Calculated properties

At the r2SCAN level, Rh at an interstitial site (Rh_i) in Ta2N (P-31m) shows a Rh Bader charge of -1.24 e, a Rh site moment, m(Rh) of 0 μ_B, a defect relaxation volume of 16.2 Å^3, a closest Rh-Ta contact of 2.41 Å and a closest Rh-N contact of 2.60 Å.
According to r2SCAN+rVV10, the reaction W-O + HF → W-F + H-O of one molecule with one W-O bond in WO3 glass (scission of a representative 1.93 Å bond, with 6 O around the attacked tungsten and 2 W subtending 109° at the leaving oxygen) (remark: a learned potential made the glass; its cells are open ones, with large voids; the attacked bond doesn't fully break) has a ΔZPE‡ relative to the separated gas molecule and glass host of 0.00 eV and a zero-point vibrational energy correction to the reaction energy (isolated molecule and bare glass as reactants) of 0.11 eV.
At the RPBE on r2SCAN geometries level, a substitutional Pd impurity at the Nb site (Pd_Nb) in Nb4N3 (I4/mmm) (most favorable crystallographically distinct site) (remark: not checked against measurements) shows a defect formation energy of dissolved Pd, chemical potentials fixed by bulk Pd and bulk Nb of 2.38 eV.
At the RPBE on r2SCAN geometries level, vacancy-mediated migration of Fe in Al (Fm-3m) (on the Al sublattice, in a pair with one Al vacancy) (remark: the same calculation in r2SCAN missed its lab check on differences between solutes) shows a Q with thermal equilibrium vacancies of 1.73 eV and an extrinsic diffusion activation energy (fixed vacancy concentration) of 1.18 eV.
At the level of a mean-field microkinetic model on r2SCAN+rVV10//rev-vdW-DF2 (worse than guessing on published processes), thermal ALD of CuAl2 on Al/Cu-terminated θ-CuAl2(101) from [CuI]3, then AlH(CH3)2 (doses: 10 Pa for 2 s then 100 Pa for 10 s, with 5 s purges) (remark: this model missed its lab check; growth may be false or begin too cold, as the functionals may put it too far downhill; growth from the precursor alone may be false; saturation is unsure, as dense layers rebuild the surface; unlimited, CVD-like growth from an endless supply of gas, off the film's composition, with solid CuI favoured; the co-reactant alone keeps depositing its own metal) shows a net growth per cycle of aluminum at a deposition temperature of 200 °C of 140000 atoms/nm² and a net growth per cycle of copper at a deposition temperature of 200 °C of 7400 atoms/nm².
According to r2SCAN ΔSCF on HSE06 geometries, an As atom (bonded to 1 Si at 2.34 Å, 1 Ga at 2.54 Å and 1 In at 2.73 Å; bonded to the added Si; 0.6 Å into the In0.5Ga0.5As from the interface) at a Ga dangling bond (backed by three As) with Si in place of the Ga (charge +2; 1.4 Å into the In0.5Ga0.5As from the interface) in a stack of In0.5Ga0.5As(110) with an overlayer of Al2O3 (remark: atoms' shifts narrowly missed their lab check; one small model of the interface; the alloy is an ordered stand-in) has an As 3d binding energy shift with respect to the same atom without the defect of 1.01 eV.
According to HSE06 (relaxed in HSE06) + transition-state theory with r2SCAN prefactors, an O vacancy in amorphous In-Ga-Zn oxide (In:Ga:Zn = 10:1:1) (177-atom sample no. 5) (remark: a learned potential made the glass; not checked against measurements) has a common logarithm of the pre-exponential diffusion constant D₀ in cm² s⁻¹, charge state +2, 100 to 400 °C of -3.2.
At the r2SCAN+rVV10 level, free-standing GeO2(001) (α-PbO2-type parent phase, Pbcn, No. 60, thickness of 4 cation layers) (clean slab, indexed to a 4.3 × 5.3 × 4.8 Å bulk cell) (remark: not checked against measurements; the k-mesh can miss a band edge) shows a VBM depth below the mean vacuum level of the two faces of 9.13 eV and a calculated band gap (counting any surface states) of 3.51 eV.
At the rev-vdW-DF2 level, the reaction Co(CH3CH(CH2)CH3)(tmeda)Cl* → Co(tmeda)Cl* + CH3CH(CH2)CH3* on Al/Co-terminated CoAl(110) (tmeda: tetramethylethylenediamine) (remark: this method missed its lab check; a bond is so stretched that an adsorbate may be little more than its pieces; no saddle was found on the path; further bonds break past the saddle) shows a barrier along the proposed path, relative to the adsorbed reactant of 0.10 eV.
According to HSE06, a substitutional vanadium impurity at the Ga site in beta-Ga2O3 (C2/m) (charge +1, spin 1/2, on the Ga site with 6 O at a mean 2.00 Å, about Cs symmetry, nucleus: Ga with 4 O at 1.82 to 1.87 Å, 3.32 Å from the atom with the most spin, mean of 2 alike) (remark: the isotropic part lacks core polarization) has a ⁶⁹Ga isotropic hyperfine coupling of 44.9 MHz and an anisotropic part (A∥ − a_iso)/2 of the ⁶⁹Ga hyperfine interaction of 2.23 MHz.
At the ωB97M-V//r2SCAN+rVV10 level, the ligand transfer F* + SiCl(CH3)3 → Cl* + SiF(CH3)3, which hands Cl to a top Zn atom (originally bonded to 4 F and 1 O) on (10-10) surface of fluorinated wurtzite-type ZnO, 11.9 F atoms/nm² (cell area 1.34 nm²) (remark: not checked against measurements; the surface is metastable, as it has a lower form) shows an E(most strongly bound state found) − E(separated reactants) of -1.77 eV and a reaction energy from the deepest bound state found to the separated products of 0.86 eV.
According to ωB97X-D3(BJ), the reactant complex of the gas-phase protolysis Ir(Me-amd)(CO)2 + HCl → IrCl(CO)2 + HMe-amd (singlet; HMe-amd: N,N'-dimethylacetamidine, Me-amd: N,N'-dimethylacetamidinate) has a H-N internuclear distance for the bond formed in going from reactants to products of 2.83 Å and a H-N MBO (bond formed on reaction) of 0.00.
At the HSE06 level, a vacancy–C defect pair (v_N–C_Si) in beta-Si3N4 (P6_3/m) (on N bonded to 3 Si at 1.74 Å on average, magnetization 0 μB per cell at charge -1 and 1 μB per cell at charge -2, not the lowest-energy form at charge -2) (remark: such values missed their lab check) shows a relaxation energy in charge state -1, from the equilibrium geometry of charge state -2 of 0.95 eV, a Huang–Rhys factor in charge state -1, starting from the geometry of charge state -2 of 19, an effective vibrational energy ħΩ of the charge -1 state along the -1/-2 configuration coordinate of 44 meV, a relaxation energy in charge state -2, from the equilibrium geometry of charge state -1 of 0.78 eV, a Huang–Rhys factor in charge state -2, starting from the geometry of charge state -1 of 16 and an effective vibrational energy ħΩ of the charge -2 state along the -1/-2 configuration coordinate of 40 meV.
At the RPBE//rev-vdW-DF2 level, HCOOH adsorbed on Ir(111) precovered with 1.9 (EtCp) per nm² (1.61 nm² cell) (remark: the same calculation in rev-vdW-DF2 missed its lab check on clean surfaces; the clean surface's cell may differ in width; it binds differently on the clean surface) shows a change in adsorption energy relative to the clean surface (positive = weaker binding) of -0.02 eV.
According to r2SCAN, a Zn atom (bonded to 4 O; 3.83 Å from the defect) at an O vacancy with two H 4.3 Å away (charge 0; as two H on metals; the missing O was bonded to 4 In; the metals nearest to the vacant site are In at 2.2 Å, In at 2.7 Å, In at 2.7 Å, In at 2.9 Å and Zn at 3.0 Å) in non-crystalline In-Zn oxide of metal composition In:Zn = 1:2 (remark: such values missed their lab check; a learned potential made the glass; includes a lasting rearrangement of the glass; the sign means little, as η is near 1) has a C_Q (e²qQ/h) of ⁶⁷Zn of 14.0 MHz and a quadrupole asymmetry parameter η of 0.97.
According to harmonic transition-state theory on RPBE//rev-vdW-DF2, the reaction SiHCl3* → SiCl3* + H* on Si-terminated CoSi2(111) precovered with 1.8 PF3 per nm² (A = 1.12 nm²) (remark: DFT didn't follow the whole path; may be too fast, as any rise to the separated fragments isn't counted; the reactant is unbound in this method, so this means little) has a log10 k_fwd (s⁻¹) at 200 °C of 4.0, a log10 k_fwd (s⁻¹) at 300 °C of 5.4 and a log10 k_fwd (s⁻¹) at 400 °C of 6.4.
According to harmonic transition-state theory on r2SCAN+rVV10//rev-vdW-DF2, the HCHO* → CH2* + O* step on an Ru(0001) slab with 1.9 chd per nm² already adsorbed (1.59 nm² cell, chd: 1,3-cyclohexadiene) (remark: the same calculation in rev-vdW-DF2 missed its lab check on clean surfaces' barriers; any barrier to entering the layer is left out) has a log10(reaction probability per collision from the gas) at 300 °C, site blocking by the layer ignored of 0.0.
According to rev-vdW-DF2, the band of the Si-O stretch of OH bonded to Mo and Si (mixed with the bend of OH bonded to Si; motion of the slab's own bonds; 2 modes per cell) at the reacting site after the step Mo(CO)6 → Mo(CO)5* + CO on hydroxylated α-cristobalite SiO2(101) (single silanols, 4.9 OH/nm²) (simulation cell of 1.6 nm²) (remark: not checked against measurements; the product may have lower forms) has a per-cell infrared absorption intensity for light polarized normal to the surface of 130 km/mol.
At the binary-encounter-Bethe (BEB) theory on G0W0 levels//ωB97X-D3(BJ) level, gaseous RhO3 (name: rhodium trioxide) (remark: not checked against measurements; spin-contaminated) shows an electron-impact total ionization cross section (TICS) at 100 eV of 9.15 Å², an electron-impact total ionization cross section (TICS) at 200 eV of 8.01 Å², an electron-impact total ionization cross section (TICS) at 500 eV of 5.10 Å² and an electron-impact total ionization cross section (TICS) at 1000 eV of 3.20 Å².
At the PBEsol on r2SCAN geometries level, an added Zr atom in a-Cu50Zr50 (largest interstitial voids as initial sites, relaxed, arithmetic mean over sites) (remark: the same calculation in r2SCAN missed its lab check; a learned potential made the glass; single hops understate the barrier to diffusion) shows a migration barrier of the lowest-energy single hop, relative to its starting site of 1.24 eV.
According to HSE06 at r2SCAN's lattice, a Be–Al defect pair (Be_Ga–Al_Ga) in GaN (defect charge 0, Cs point symmetry) has an average Be–N bond length over 3 bonds to the defect Be of 1.714 Å and an average Al–N bond length over 4 bonds to the defect Al of 1.888 Å.
According to r2SCAN, an Y–Mg defect pair (Y_Hf–Mg_Hf) in monoclinic HfO2 (P2_1/c) (most stable configuration of each charge state) (remark: not checked against measurements) has a lowest of the three principal elastic dipole components, charge -1, Fermi level pinned to the VBM (positive = lattice dilation) of 1.0 eV, a middle principal elastic dipole moment at charge -1, Fermi level at VBM (sign convention: positive expands the crystal) of 7.6 eV and an elastic dipole tensor, max. principal value (q = -1, EF at VBM, > 0 for expansion) of 18.5 eV.
At the ωB97M-V/SMD//B3LYP-D4 with no outer waters and a literature proton hydration energy level, the dissociation of [Fe(C2H7NO)(H2O)4]²⁺ into [Fe(C2H7NO)(OH)(H2O)2]⁺, H2O and H⁺ in water (ligand, in any protonation state: ethanolamine) (remark: this method missed its lab check; the method's mean absolute error on like measurements is 4.1 log units) shows an acid ionization constant (pK_a) at 25 °C of 7.5 and a standard Gibbs free energy change for the reaction at 25 °C of 42.8 kJ/mol.
According to rev-vdW-DF2, COOH adsorbed on Rh(211) precovered with 1.7 hfac per nm² (1.78 nm² cell, hfac: hexafluoroacetylacetonate) (remark: the layer has a lower arrangement that the search missed; the search may have missed a lower arrangement of the layer) has a shortest O-Rh distance (adsorbate O, surface Rh) of 2.12 Å, a shortest C-Rh distance (adsorbate C, surface Rh) of 1.97 Å, a longest O-C bond length in the adsorbate of 1.32 Å and a d(O–H) in the adsorbate of 0.99 Å.
At the r2SCAN level, ZrO2:Ti (Pca2₁, Ti on 12.5% of cation sites) (+2% biaxial strain relative to the polar phase's (111) plane, lowest-energy orientation for this phase, one Zr28Ti4O64 SQS cell) (remark: not checked against measurements; the best-oriented polar phase is strongly distorted) shows a smallest pseudocubic lattice constant of 5.063 Å, a middle pseudocubic lattice parameter of 5.095 Å and a maximum pseudocubic lattice parameter of 5.365 Å.
At the rev-vdW-DF2 with HSE06 band edges level, a substitutional F impurity at the S site (F_S) in galena (PbS) (Fm-3m) (chemical potentials referenced to the elemental phases) (remark: not checked against measurements) shows a defect formation energy with EF halfway between the VBM and CBM of -1.93 eV and a most stable charge state with the Fermi level at midgap of 1 e.
At the PBEsol on rescaled r2SCAN geometries level, Ar at a vacancy trap on the Al sublattice of Ti2AlC (P6_3/mmc) (Ar coordinated by 6 Ti and 6 Al) (remark: not checked against measurements) shows an Eb of interstitial Ar to the vacancy (no ZPE, Eb > 0 for attraction) of 3.68 eV and a zero-point-corrected vacancy binding energy E_bind of interstitial Ar (ZPE from r2SCAN, positive when binding is favorable) of 3.69 eV.
According to r2SCAN, H at an interstitial site (H_i) in GaP (charge +1, C3v symmetry, local vibrational mode: the highest of 4, mainly a stretch of P-H) (remark: rough, as the stretch pulls hard on its neighbours) has a harmonic frequency shift on replacing the defect's hydrogen with deuterium of -676.8 cm^-1 and a harmonic H/D frequency ratio with the defect's H replaced by D of 1.397.
According to rev-vdW-DF2//r2SCAN+rVV10, the reaction YCl3(CO)* + 3 H* (on O) → Y vacancy holding 3 H + YCl3(CO)(g) at a top Y atom (originally bonded to 5 O) on bare bixbyite Y2O3(111) (1.94 nm² cell) (remark: not checked against measurements; a state may be metastable) has a desorption energy of the etching product of 6.24 eV.
At the r2SCAN on HSE06 geometries level, a Mg–Mg defect pair (Mg_Al–Mg_Al) in AlN (charge -1, spin 1/2, about Cs symmetry, nucleus: N with 3 Al at 1.85 to 1.87 Å and 1 Mg at 2.06 Å, 3.12 Å from the atom with the most spin) shows an e²Qq/h (¹⁴N) of 0.49 MHz and an atomic spin population (Voronoi partitioning) of 0.096 electrons.
According to r2SCAN + T-matrix and Boltzmann transport, Pd on C's site in 4H-SiC (P63mc) (4H polytype, hexagonal (h) C site, neutral, 1e20 defects/cm³, 300 K, relaxation-time approximation) (remark: this method missed its lab check) has a frequency at which the cumulative κL reaches 50% of its total of 2.4 THz and a phonon mean free path ℓ at which the normalised accumulated κ is 50% of 840 nm.
At the PBEsol on r2SCAN+rVV10 geometries level, (0001)-oriented wurtzite Zn0.67Mg0.33O between shorted (111)-oriented gold electrodes (8 cation monolayers, chemically ordered with zigzag rows of the minor cation, single-domain state, abrupt contacts to fcc Au strained onto the film) (remark: not checked against measurements; an electrode reconstructed; a band edge may be pinned at the Fermi level) shows an E⊥ in the film (normal to the film plane, negative if opposing P) of -2.7 MV/cm.